Computed values

Formula	Symmetry	Functional	Average volume per atom [Å³ per atom]
monoclinic Pt5Te4	P21/c, no. 14	DFT (r2SCAN)	21.9
orthorhombic Si2P2Se	Imm2, no. 44	r²SCANh	21.2